[r²SCAN+D3(BJ)] LaPdGe2 [Cmcm], (001) face, film thickness 6.6 Å: density of states within about 0.2 eV of the Fermi level = 0.773 states/eV per atom
[r²SCAN+SOC] NbRu4CuAl4 [Amm2], (010) face, film thickness 8.4 Å: density of states within about 0.2 eV of the Fermi level = 0.442 states/eV per atom
[GGA-PBEsol] Sc2SbSe [P-6m2], (11-20) surface, 3.9 Å film: density of states within about 0.2 eV of the Fermi level = 0.687 states/eV per atom
[r²SCAN+rVV10] Ni3S2 [R32], (0001) face, film thickness 9.3 Å: density of states within about 0.2 eV of the Fermi level = 0.813 states/eV per atom
[WC] Pd3CuZn [Cmcm] (remark: doubtful): density of states within about 0.2 eV of the Fermi level = 0.456 states/eV per atom
[rev-vdW-DF2] CoPt2Ni [Pmm2], (110) surface, 8.6 Å film: density of states within about 0.2 eV of the Fermi level = 1.290 states/eV per atom, spin polarisation near the Fermi level = -59.77 %, largest spin moment on one atom = 1.955 μB
[GGA-PBEsol] Zr3W3N4 [C2], (100) face, film thickness 15.7 Å: density of states within about 0.2 eV of the Fermi level = 0.515 states/eV per atom
[HSE] Ti3Rh2Pd [P4/mmm]: density of states within about 0.2 eV of the Fermi level = 0.976 states/eV per atom
[optB86b-vdW+SOC] NbRu2Fe [P4/mmm], (110) face, film thickness 6.6 Å: density of states within about 0.2 eV of the Fermi level = 1.055 states/eV per atom, largest spin moment on one atom = 2.847 μB, largest orbital moment on one atom, in size = 0.087 μB
[LDA] Zr2TiN [Immm], (100) face, film thickness 6.6 Å: density of states within about 0.2 eV of the Fermi level = 1.251 states/eV per atom
[GGA-PBEsol] AuAg4, (001) slab, ~10 Å thick ({100} of the parent cubic lattice), outermost Ag replaced by Cu: density of states within about 0.2 eV of the Fermi level = 0.252 states/eV per atom
[LDA] VPt7 [I4/mmm], (100) face, film thickness 3.9 Å: density of states within about 0.2 eV of the Fermi level = 1.197 states/eV per atom, largest spin moment on one atom = 0.001 μB